First-principles data

TON-framework SiO₂ containing 1 –CF₂– bridges / PBE perturbation theory for the electronic part and Born charges, with r²SCAN-D4 force constants / DC dielectric constant 3.50
CAN-structured SiGeO₄ incorporating 9 μ-CF₂ groups / the DFT code (rVV10) / DC dielectric constant 4.03 / BE of H₂O 37.5 kJ/mol / ρ_calc 2.49 g cm⁻³